Computed values

AgRh(CO3)2 (P63/m)
functional: r2SCAN with spin-orbit coupling
r²SCAN spin-splitting energy ΔE at the VBM: 0.000 meV
Rashba spin-orbit coupling strength at the top of the valence band in r2SCAN: 0.00 eV Å
r2SCAN spin splitting at the conduction band minimum: 0.000 meV
r2SCAN Rashba coefficient αR at the CBM: 0.00 eV Å
valley splitting at the valence band maximum (r2SCAN): 0.000 meV